Formula, Space group, System, Theory, DOS near EF (about ±0.2 eV) [states/eV per atom]
tungsten diphosphide(010), #36, 16.7 Å film, r2SCAN, 0.276
IrAl, -, "(110)-cut slab, about 11 Å thick", MS2, 0.320